We ran r²SCAN on HSE06 geometries on the hydrogen interstitial next to a lanthanum substitutional on zirconium (H_i–La_Zr) in monoclinic ZrO2 in P2_1/c (charge -1, spin 1/2, about C1 symmetry, nucleus: O with 3 Zr at 2.13 to 2.21 Å and 1 La at 2.43 Å, 2.2 Å from the atom with the most spin) (remark: this charge is never the stable one) and found that its ¹⁷O nuclear quadrupole coupling e²Qq/h is 0.96 MHz and its net unpaired spin inside the atomic Voronoi polyhedron is 0.046 electrons. We ran DD-PBE0 on HSE06 geometries on a substitutional nitrogen impurity next to a substitutional aluminum impurity (N_C–Al_C) in C in Fd-3m (+1 charge state, S = 1/2, symmetry close to Cs) (remark: probably depends on the cell's size) and found that its summed spin population Σρ(Al) is 0.05 electrons, its summed spin population Σρ(C) is 0.95 electrons and its summed spin population Σρ(N) is 0.00 electrons. When the aqueous HF + B(NH2)2(NHB(NH2)2) reaction that gives BF(NH2)2 + B(NH2)3 (pure water as a continuum only, non-dissociated solutes at 1 mol/L) is calculated with LC-ωPBE-D3(BJ)/SMD//B3LYP-D4 (remark: checked against only a few measurements; the continuum hydrates HF too weakly), the Gibbs free energy of reaction at 25 °C is -69.7 kJ/mol. When a silver substitutional on aluminum (Ag_Al) in alpha-Al2O3 in R-3c (total magnetic moment 1 μB for q = -1 and 0 μB for q = -2) is calculated with DFT-HSE06 (remark: such energies were too low in their lab check), the vertical luminescence energy for conduction-band electron capture, initial defect charge -1 is 2.86 eV, the vertical electron photoionization energy of the defect in charge state -2 is 5.84 eV, the vertical emission energy for radiative capture of a hole by the defect in charge state -2 is 2.28 eV and the vertical photoionization energy for hole emission from charge state -1 is 5.25 eV. We ran HSE06 on r²SCAN geometries on an In atom (bonded to 5 O; 3.86 Å from the defect) at an O vacancy holding one H (charge +1; as H on metal; the missing O was bonded to 2 In, 1 Ga and 1 Zn; nearest metals In at 2.0 Å, In at 2.1 Å, Ga at 2.7 Å, Zn at 2.9 Å and Zn at 3.0 Å) in a-InGaZnO (In:Ga:Zn = 3:2:1) (remark: such values missed their lab check, which had only other elements; a learned potential made the glass) and found that its ¹¹⁵In quadrupolar coupling constant C_Q is 234 MHz. When the gas-phase ion-pair formation e⁻ + YCp2(SH) → YCp(SH)⁺ + Cp⁻ + e⁻ is calculated with r²SCAN-D4//ωB97X-D3(BJ) (remark: not checked against measurements), the thermodynamic threshold (T = 0 K) is 8.22 eV. We ran DFT-PBEsol on vacancy-assisted diffusion of substitutional silver on tantalum sites in WC-type TaN (path: the lowest for long-range travel within one plane) (remark: not checked against measurements) and found that its migration barrier is 2.91 eV, its migration volume ΔVm = ∂Em/∂P is 0.6 Å3, its strain derivative of the migration barrier for biaxial strain in the (001) plane (tensile positive) is -66 meV/%, its minimum strain derivative of the migration barrier over orientations, uniaxial stress along [100] (tensile strain positive) is -80 meV/% and its maximum strain derivative of the migration barrier over orientations, uniaxial stress along [100] (tensile strain positive) is 78 meV/%. We ran ωB97X-D3(BJ) on the metathesis reaction HfH3F + BH3 → HfH4 + BH2F in the gas phase and found that its entropy change of the reaction at 298 K and 1 bar is 0.0 J/(mol K) and its reaction zero-point energy change ΔE_ZPE is -1.5 kJ/mol. We ran ωB97M-V/SMD//B3LYP-D4 on the aqueous cleavage of the Al-N bond of Al(NH2)2(NH3)-NHAl(NH2)2(NH3) (a cluster model of AlN) by acid hydrolysis with H3O⁺ (3 further explicit waters, etchant at 1 mol/L, hydrolysis) (remark: this method missed its lab check; the change with temperature is unreliable; the metal has fewer neighbors than in many solids, so may react far more easily than its film; the metal may hold too few waters; ωB97M-V's barriers on metals are below measured ones; forms with a further bridge, which can be much lower, were left out) and found that its activation free energy at 80 °C (largest rise from the reactants or any earlier minimum) is 53.8 kJ/mol, its per-bond log10 TST rate (rate in s⁻¹) for 1 M etchant at T = 80 °C is 4.9, its activation free energy at 160 °C (largest rise from the reactants or any earlier minimum) is 54.0 kJ/mol and its per-bond log10 TST rate (rate in s⁻¹) for 1 M etchant at T = 160 °C is 6.4. We ran ωB97M-V/SMD//B3LYP-D4 on the aqueous oxidation of the Si-C bond of Si(OH)F2-CH3 (a cluster model of a low-k organosilicate) by HO2⁻ (3 further explicit waters, etchant at 1 mol/L, multistep oxidation) (remark: this method missed its lab check; probably too high, as this functional overestimates saddles with a long O-O bond) and found that its activation free energy at 25 °C (largest rise from the reactants or any earlier minimum) is 117.0 kJ/mol, its per-bond log10 TST rate (rate in s⁻¹) for 1 M etchant at T = 25 °C is -7.7 and its log10 of the bimolecular Eyring rate constant per bond (L mol⁻¹ s⁻¹, 25 °C, dilute limit) is -4.3. When an In atom (bonded to 6 O at 2.11 to 2.52 Å) in In-Ga-O in the amorphous phase (In:Ga at. ratio 2:1) (undefected host, quenched structure no. 6) is calculated with r²SCAN with semicore states (remark: such values missed their lab check, which had only other elements; a learned potential made the glass), the ¹¹⁵In quadrupolar coupling constant C_Q is 211 MHz. When a freestanding SnO2 thin film with (100) surfaces and 3 cation layers derived from the orthorhombic α-PbO2-type structure (Pbcn) (indices based on a 4.7 × 5.7 × 5.2 Å unit cell, bare surfaces) is calculated with HSE06 on r²SCAN+rVV10 geometries (remark: not checked against measurements; the k-mesh can miss a band edge), the ionisation potential averaged over the two faces is 9.09 eV, the EA (average of both surfaces) is 6.21 eV and the calculated band gap Eg (counting any surface states) is 2.87 eV. We ran r²SCAN ΔSCF on r²SCAN+rVV10 geometries on a C atom (in C4CrO4; bonded to O and Cr, and to Rh of the surface; C-O 1.17 Å, C-Cr 2.02 Å, C-surface Rh 2.03 Å) of reacted Cr(CO)6 (split into C4CrO4 (on Rh) and 2 × CO (on Rh)) on bare Rh(111) surface (adsorption density 1.01 nm⁻²) (remark: its lab check passed, but had no case like this; other products may be lower) and found that its binding energy of the C 1s photoemission line (zero at the Fermi level, calibrated using one measured line) is 285.05 eV. We ran RPBE//r²SCAN+rVV10 on the germanium (110) surface, fully hydrogen-terminated with one H per top Ge atom, after adsorbing 8.8 H per nm² (surface area of 1.36 nm² per cell) (remark: a rebuilt layer, which a real surface needn't reach; r2SCAN+rVV10 missed its lab check on level shifts) and found that its shift of the vacuum level from the unmodified surface, relative to the potential deep in the slab is 0.08 eV. We ran r²SCAN+rVV10 on an individual Sb adatom at the Ru(0001) B-step with triangular microfacets (remark: the slab's magnetism may be an artefact) and found that its total-energy difference, adatom at the base of the step minus adatom on the terrace is -0.619 eV. We ran HSE06 ΔSCF on r²SCAN+rVV10 geometries on an N atom (in a molecule with no bond to the surface; bonded to 2 C and Si; accepting an H bond from N) of intact adsorbed SiMe3(NMe2) on amorphous Si3N4 (NH2: 4.3 nm⁻², NH: 4.3 nm⁻²) (adsorption density 0.86 nm⁻²) (remark: its lab check passed, but had no case like this; one small patch, and a learned potential made the glass; the surface is metastable, as it has a lower form) and found that its N 1s binding energy (referenced to the vacuum level of the adsorbate-free surface, calibrated to one measured line) is 403.23 eV and its N 1s CLS relative to the substrate component is 2.15 eV. We ran DFT-r2SCAN on an O vacancy with added F near the interface of monoclinic HfO2(001) on amorphous SiO2 (0.8 Å into the monoclinic HfO2 from interface 2) (remark: one site in one model; the same calculation in HSE06 missed its lab check) and found that its Fermi level above the monoclinic HfO2 VBM at which charge states +1 and 0 have equal formation energy is 4.32 eV. When an O atom (bonded to 1 In and 2 Ga; 3.07 Å from the defect) at an O vacancy (charge +2; the missing O was bonded to 3 In and 1 Ga; nearest metals In at 2.0 Å, In at 2.1 Å, Ga at 2.3 Å, In at 2.5 Å and Ga at 3.3 Å) in amorphous In-Ga oxide (In:Ga = 1:1) is calculated with LAK on r²SCAN geometries (remark: such values missed their lab check; a learned potential made the glass; the sign means little, as η is near 1), the ¹⁷O QCC (C_Q) is 3.49 MHz. When a cerium substitutional on silicon (Ce_Si) in GeSi3 in P-4m2 (at the 2g position of the ordered alloy, a site surrounded by 2 Si and 2 Ge atoms at 2.38 Å on average) is calculated with r²SCAN with HSE06 band edges (remark: less sure for a partly filled d or f shell; a charge may not be stable; this method missed its lab check), the E(+/0) - E_VBM is 0.51 eV, the E_CBM - E(+/0) is 0.41 eV, the E(0/-) - E_VBM is 0.61 eV and the E_CBM - E(0/-) is 0.31 eV. We ran PBEsol on HSE06 geometries on the vanadium interstitial in zinc-blende SiGe (an ordered alloy, charge 0, spin 1/2, about C3v symmetry, nucleus: Si with 4 Ge at 2.39 to 2.48 Å and 1 V at 2.43 Å, 2.43 Å from the atom with the most spin, mean of 3 alike) (remark: the ground state is unsure; the isotropic part lacks core polarization) and found that its isotropic hyperfine constant a(²⁹Si) is 22.4 MHz and its axial component b of the ²⁹Si hyperfine tensor (A∥ = a + 2b) is 0.17 MHz. When an O atom (neighbours In at 2.12 Å (which has 6 O), In at 2.18 Å (6 O), Zn at 2.20 Å (5 O), In at 2.28 Å (5 O)) in In-Zn-O in the amorphous phase (In:Zn at. ratio 1:2) (undefected host, quenched structure no. 6, broadening width 1 eV, energies corrected to reproduce the experimental peak in ZnO) is calculated with r²SCAN with half a core hole (remark: such values missed their lab check; a learned potential made the glass), the photon energy at which the O K-edge absorption cross section first reaches 0.25 Mb is 531.02 eV, the O K-edge XAS centroid (528–548 eV) is 538.49 eV, the oxygen K-edge absorption peak energy (1st of 4 peaks) is 532.7 eV, the O K-edge XAS peak position (peak 2 of 4) is 535.8 eV, the energy of the 3rd of 4 absorption maxima at the oxygen K edge is 540.4 eV and the E_peak (O K-edge XAS, peak 4 of 4) is 545.5 eV. We ran HSE06 ΔSCF on r²SCAN+rVV10 geometries on a surface Hf atom (bonded to 6 O, and to N of the adsorbate; 0.9 Å below the adsorbate-free surface's top heavy atom; one of 3 alike) beside the adsorbed product of the step Ta(NMe2)5 → Ta(NMe2)4* + NMe2* on bare monoclinic HfO2(-111) (coverage 0.76 per nm²) (remark: its lab check passed, but had no case like this; its calibration, in a metal, may not carry over; the product may have lower forms; less sure for a transition metal in a compound) and found that its Hf 4f7/2 binding energy (referenced to the vacuum level of the adsorbate-free surface, calibrated to one measured line) is 21.53 eV. We ran rev-vdW-DF2 on the band of the C-C stretch of CH3 bonded to C (mixed with the rock of CH3 bonded to C; N-C stretch of CH3 bonded to N; the higher in wavenumber of 2 such; one mode per cell) at the reacting site after the step (O)2Hf(NEtMe)2* + H2O → (O)2Hf(NEtMe)(OH)* + HNEtMe (earlier: Hf(NEtMe)4 binds at O-H and loses NEtMe as HNEtMe, then the grafted group loses NEtMe as HNEtMe to another O-H) on a-SiO2 surface at a coverage of 4.1 OH/nm² (in-plane cell area of 1.5 nm²) (remark: such values missed their lab check in r2SCAN+rVV10; one small patch, and a learned potential made the glass; the product may have lower forms) and found that its wave number (harmonic) is 1047 cm⁻¹. We ran DFT-HSE06 on a gallium substitutional on indium next to a carbon substitutional on oxygen (Ga_In–C_O) in cubic In2O3 (charge +3, spin 1/2, on the In site with 6 O at a mean 2.19 Å, about C1 symmetry, nucleus: Ga with 3 O at 1.85 to 1.86 Å and 1 C at 1.91 Å, part of the defect, 3.31 Å from the atom with the most spin) (remark: probably depends on the cell's size; the isotropic part lacks core polarization) and found that its smallest-magnitude principal value of the ⁶⁹Ga hyperfine tensor is 0.79 MHz, its gallium-69 hyperfine parameter along the principal axis of second-strongest coupling is 2.45 MHz and its largest-magnitude principal value of the ⁶⁹Ga hyperfine tensor is 15.9 MHz.